CoSi (space group P213), Hf on Si's site; r2SCAN meta-GGA (remark: not checked against measurements); formation energy relative to that of Hf's most stable site (extreme Co-rich limit, where a native defect costs no energy) 0.00 eV; formation energy relative to that of Hf's most stable site (extreme Si-rich limit, where a native defect costs no energy) 0.00 eV; formation energy relative to that of Hf's most stable site (chemical potentials midway between their two extremes) 0.00 eV